Simulation summary

r2SCAN+rVV10+SOC gives orthorhombic Cs2Pd3S4(110) in Fmmm (8.1 Å film) (remark: doubtful: it includes the strain energy of another functional's geometry) a surface energy γ of 0.96 J m-2. DFT (r2SCAN) gives tetragonal Hf3Mn2Ag(110) in P4/mmm (4.4 Å film) (remark: doubtful: it includes the strain energy of another functional's geometry) a surface energy γ of 1.77 J m-2. BEEF-vdW predicts that tetragonal NiZnAl4(110) in I41/amd (10.2 Å film) (remark: doubtful: it includes the strain energy of another functional's geometry) has a surface energy γ of 1.31 J m-2. MS0 gives trigonal YGa3Al2(10-10) in P-3m1 (15.7 Å film) (remark: doubtful: it includes the strain energy of another functional's geometry) a surface energy γ of 1.19 J m-2. HISS+SOC predicts that tetragonal ordered LaIn0.5Ga0.5(110) in P4/mmm (5.4 Å film) (remark: doubtful: it includes the strain energy of another functional's geometry) has a surface energy γ of 0.84 J m-2. DFT (r2SCAN) gives cubic HfIrCoAl(110) in F-43m (8.7 Å film) (remark: doubtful: it includes the strain energy of another functional's geometry) a surface energy γ of 2.32 J m-2. DFT (LDA) predicts that tetragonal FeRhPd(110) in P4/nmm (7.6 Å film) (remark: doubtful: it includes the strain energy of another functional's geometry) has a surface energy γ of 2.63 J m-2. hybrid DFT (HSE06) gives orthorhombic Ir5Rh(110) in Amm2 (3.5 Å film) (remark: doubtful: it includes the strain energy of another functional's geometry) a surface energy γ of 2.74 J m-2.